{"compound": "Pt3Ir6ZrHf2", "space_group": "C2/m", "method": "r²SCAN", "shortest distance from Zr to its first shell of neighbours [Å]": 2.793, "longest distance from Zr to its first shell of neighbours [Å]": 2.825}
{"compound": "MgHgSn2As3P", "space_group": "P1", "system": "+1.5% biaxial strain in the (001) plane", "method": "r²SCAN", "longest distance from Mg to its first shell of neighbours [Å]": 2.640, "strain normal to the (001) plane [%]": -1.776}
{"compound": "InKCl3", "space_group": "R3", "method": "GW (G0W0 from HSE06)", "calculated smallest direct gap [eV]": 4.918}
{"compound": "ZrBa6O8", "space_group": "Fm-3m", "method": "GGA-PBEsol", "calculated smallest direct gap [eV]": 2.670}